Calculated properties

Q: What does PBEsol give for the (110) surface of Fe3Co2Pt4Ni (space group Pmm2) (8.6 Å film)?
A: The mean nearest-neighbour (NN) spacing is 2.517 angstrom, the z$_{max}$ − z$_{min}$ of the slab's atomic positions is 6.496 angstrom and the minimum atomic pair distance r$_{min}$ is 2.440 angstrom.

Q: What does PBEsol give for a (111) slab of Ir$_6$Al$_2$B (~9 Å thick, indexed on the ordered crystal's axes, outermost Al replaced by In)?
A: The mean nearest-neighbour (NN) spacing is 2.193 angstrom, the distance between the outermost atomic planes is 7.658 angstrom and the first-neighbor distance from a substitutional site to the film's host atoms is 2.818 angstrom.

Q: What does r2SCAN give for Sr$_2$ZnGeN(010) surface (space group P2$_1$/m) (9.4 Å thick film)?
A: The mean nearest-neighbour (NN) spacing is 2.239 angstrom, the z$_{max}$ − z$_{min}$ of the slab's atomic positions is 7.651 angstrom and the minimum atomic pair distance r$_{min}$ is 1.829 angstrom.

Q: What does r2SCAN give for ScMn$_2$Al$_5$(100) surface (space group I4/mmm) (3.9 Å thick film)?
A: The mean nearest-neighbour (NN) spacing is 2.729 angstrom, the z$_{max}$ − z$_{min}$ of the slab's atomic positions is 3.047 angstrom and the minimum atomic pair distance r$_{min}$ is 2.680 angstrom.

Q: What does PBEsol give for FeCo$_5$(110) surface (space group P4/mmm) (5.2 Å thick film)?
A: The mean nearest-neighbour (NN) spacing is 2.424 angstrom, the z$_{max}$ − z$_{min}$ of the slab's atomic positions is 3.512 angstrom and the minimum atomic pair distance r$_{min}$ is 2.404 angstrom.

Q: What does HSE06 give for K$_3$F$_2$Br(100) surface (space group Immm) (8.5 Å thick film)?
A: The mean nearest-neighbour (NN) spacing is 2.647 angstrom, the z$_{max}$ − z$_{min}$ of the slab's atomic positions is 6.691 angstrom and the minimum atomic pair distance r$_{min}$ is 2.502 angstrom.

Q: What does HSE06 give for the (001) face of manganese hexafluorotitanate (MnTiF$_6$) (space group Fm$\bar{3}$m) (4.0 Å thick film)?
A: The mean nearest-neighbour (NN) spacing is 1.892 angstrom, the z$_{max}$ − z$_{min}$ of the slab's atomic positions is 3.570 angstrom and the minimum atomic pair distance r$_{min}$ is 1.785 angstrom.

Q: What does PBEsol give for InAlSe$_2$(11$\bar{2}$0) surface (space group R3m) (9.3 Å thick film)?
A: The mean nearest-neighbour (NN) spacing is 2.545 angstrom, the z$_{max}$ − z$_{min}$ of the slab's atomic positions is 8.074 angstrom and the minimum atomic pair distance r$_{min}$ is 2.372 angstrom.

Task: estimate the r2SCAN result for the (11-20) surface of Nb2VWC3 (space group R3m) (6.1 Å film).
Answer: mean nearest-neighbour (NN) spacing 2.032 angstrom, z$_{max}$ − z$_{min}$ of the slab's atomic positions 4.866 angstrom and minimum atomic pair distance r$_{min}$ 1.949 angstrom

Q: What does PBEsol give for the (001) surface of PuSb (space group Fm-3m) (6.2 Å film)?
A: The mean nearest-neighbour (NN) spacing is 3.093 angstrom, the z$_{max}$ − z$_{min}$ of the slab's atomic positions is 3.578 angstrom and the minimum atomic pair distance r$_{min}$ is 3.093 angstrom.

Q: What does r2SCAN give for Nb$_4$ZnSnC$_2$(11$\bar{2}$0) surface (space group P$\bar{6}$m2) (4.8 Å thick film)?
A: The mean nearest-neighbour (NN) spacing is 2.250 angstrom, the z$_{max}$ − z$_{min}$ of the slab's atomic positions is 3.938 angstrom and the minimum atomic pair distance r$_{min}$ is 2.058 angstrom.

Q: What does HSE06+D3 give for a sheet of Zr2Sn3S7Se3 (space group Cm) (2 layers)?
A: The mean nearest-neighbour (NN) spacing is 2.574 angstrom, the distance between the outermost atomic planes is 9.475 angstrom and the mean layer spacing is 6.235 angstrom.

Task: estimate the PBEsol result for a (100) slab of CaIrP (~8 Å thick, indexed on the ordered crystal's axes, outermost Ca replaced by Sr).
Answer: mean nearest-neighbour (NN) spacing 2.474 angstrom, distance between the outermost atomic planes 6.814 angstrom and first-neighbor distance from a substitutional site to the film's host atoms 2.923 angstrom

Task: estimate the r2SCAN result for LaPd$_2$SbP(100) surface (space group P4/nmm) (8.9 Å thick film).
Answer: mean nearest-neighbour (NN) spacing 2.637 angstrom, z$_{max}$ − z$_{min}$ of the slab's atomic positions 7.383 angstrom and minimum atomic pair distance r$_{min}$ 2.354 angstrom

Task: estimate the r2SCAN result for Pd$_3$AgCu$_2$(10$\bar{1}$0) surface (space group P$\bar{3}$m1) (7.1 Å thick film).
Answer: mean nearest-neighbour (NN) spacing 2.561 angstrom, z$_{max}$ − z$_{min}$ of the slab's atomic positions 6.128 angstrom and minimum atomic pair distance r$_{min}$ 2.459 angstrom

Q: What does r²SCAN+D3(BJ) give for a freestanding sheet of Ca$_2$HgBr$_6$ (space group C2/m) (1 monolayer)?
A: The mean nearest-neighbour (NN) spacing is 2.865 angstrom, the distance between the outermost atomic planes is 3.250 angstrom, the length of lattice vector a is 4.164 angstrom and the unit cell dimension b is 21.48 angstrom.

Task: estimate the r2SCAN result for LaYAgZn(110) surface (space group F$\bar{4}$3m) (12.9 Å thick film).
Answer: mean nearest-neighbour (NN) spacing 3.064 angstrom, z$_{max}$ − z$_{min}$ of the slab's atomic positions 10.80 angstrom and minimum atomic pair distance r$_{min}$ 2.997 angstrom

Q: What does r2SCAN give for Sr$_2$Ir$_2$Si(010) surface (space group C2/c) (9.2 Å thick film)?
A: The mean nearest-neighbour (NN) spacing is 2.617 angstrom, the z$_{max}$ − z$_{min}$ of the slab's atomic positions is 8.709 angstrom and the minimum atomic pair distance r$_{min}$ is 2.293 angstrom.

Task: estimate the PBEsol result for a (010) slab of Au$_3$In$_2$Sn (~8 Å thick, indexed on the ordered crystal's axes, outermost In replaced by Bi).
Answer: mean nearest-neighbour (NN) spacing 2.762 angstrom, distance between the outermost atomic planes 6.288 angstrom and first-neighbor distance from a substitutional site to the film's host atoms 2.788 angstrom

Q: What does HSE06 give for Ca$_2$Ni$_3$O$_8$(110) surface (space group C2/m) (5.0 Å thick film)?
A: The mean nearest-neighbour (NN) spacing is 1.855 angstrom, the z$_{max}$ − z$_{min}$ of the slab's atomic positions is 3.639 angstrom and the minimum atomic pair distance r$_{min}$ is 1.707 angstrom.

Q: What does r2SCAN give for ScAuGa(11$\bar{2}$0) surface (space group P6$_3$/mmc) (8.8 Å thick film)?
A: The mean nearest-neighbour (NN) spacing is 2.660 angstrom, the z$_{max}$ − z$_{min}$ of the slab's atomic positions is 7.069 angstrom and the minimum atomic pair distance r$_{min}$ is 2.502 angstrom.

Q: What does r2SCAN give for ScV$_4$Ru$_5$(101) surface (space group P4/mmm) (11.8 Å thick film)?
A: The mean nearest-neighbour (NN) spacing is 2.487 angstrom, the z$_{max}$ − z$_{min}$ of the slab's atomic positions is 10.88 angstrom and the minimum atomic pair distance r$_{min}$ is 2.295 angstrom.

Task: estimate the PBEsol result for KRuPb$_2$O$_6$(010) surface (space group P2$_1$/c) (9.4 Å thick film).
Answer: mean nearest-neighbour (NN) spacing 2.042 angstrom, z$_{max}$ − z$_{min}$ of the slab's atomic positions 7.935 angstrom and minimum atomic pair distance r$_{min}$ 1.773 angstrom

Task: estimate the r2SCAN result for LaRh$_2$Si$_2$N(100) surface (space group I4/mmm) (8.0 Å thick film).
Answer: mean nearest-neighbour (NN) spacing 2.070 angstrom, z$_{max}$ − z$_{min}$ of the slab's atomic positions 6.242 angstrom and minimum atomic pair distance r$_{min}$ 1.754 angstrom